- Ta2Nb in I4/mmm: r2SCAN unit-cell edge length a 3.305 Å, unit-cell parameter c 9.907 Å, volumetric mass density 13.96 g cm⁻³, average nearest-neighbor distance 2.853 Å, shortest nearest-neighbor distance 2.853 Å
- YScAg$_{4}$ in Cmmm: SG4 density of states within about 0.4 eV of the Fermi energy 0.428 states/eV per atom
- Ti6PdBi in Pm-3: SCAN+rVV10 density of states within about 0.4 eV of the Fermi energy 1.020 states/eV per atom
- Sr$_{2}$Pd$_{2}$CuGe$_{3}$ in Pm: HSE06 theoretical electronic band gap 0.00 eV
- HfNbTi2O8 in Pmm2, P substituting for O (site 8 of 8), 1 in 16: PBEsol density of states within about 0.4 eV of the Fermi energy 0.267 states/eV per atom
- tungsten in Pm$\bar{3}$n, substitutional Pb (Pb$_{W}$) (12-fold site), 1 in 32: r2SCAN substitution energy 3.34 eV
- HfTiZr2Se2O10 in Cm: rSCAN (remark: doubtful: it includes the strain energy of another functional's geometry) ΔE$_{f}$ -2.46 eV/atom
- Rb$_{4}$PtAsP in C2/m: r2SCAN volumetric mass density 3.905 g cm⁻³, average nearest-neighbor distance 2.971 Å, unit-cell edge length a 18.78 Å, b-axis lattice constant 5.846 Å, unit-cell parameter c 10.13 Å, conventional unit cell angle β 100.4 deg
- La$_{3}$NTe$_{3}$ in C2/m: PBEsol theoretical largest E$_{g}$ near the Fermi energy 0.961 eV, theoretical energy separation between the highest filled and lowest empty states 0.961 eV
- ScW in P4/nmm: r2SCAN cell volume per atom 19.8 A^3/atom
- Ga$_{4}$Al$_{3}$As$_{7}$ in Imm2, substitutional Si on the As site (Si$_{As}$) (site 4 of 7), 1 in 14: SOGGA (remark: doubtful: it includes the strain energy of another functional's geometry) substitution energy 1.37 eV
- Sr$_{2}$Pd$_{4}$GeAs$_{3}$ in P$\bar{4}$m2, neutral Sr vacancy (V$_{Sr}$), 30-atom cell, from the pure elements: HSE06 (remark: doubtful: it includes the strain energy of another functional's geometry) formation energy E$_{f}$ 3.94 eV
- Si2C3 in Cm, neutral Si vacancy (site 4 of 4), 50-atom cell: PBEsol theoretical energy separation between the highest filled and lowest empty states 0.000 eV
- MgCdO$_{2}$ in Pmmn, neutral O vacancy (V$_{O}$) (next to 2 Cd and 4 Mg), 32-atom cell: GW (G0W0@r²SCAN) theoretical largest E$_{g}$ near the Fermi energy 2.495 eV, theoretical energy separation between the highest filled and lowest empty states 2.495 eV
- (110) Mn$_{2}$NiAl$_{3}$ surface in P4/mmm, 3.9 Å film: PBEsol largest atomic spin magnetic moment 2.872 μ_B
- (001) TaAlB surface in Cmcm, 6.2 Å film: PBEsol vacuum work function 4.25 eV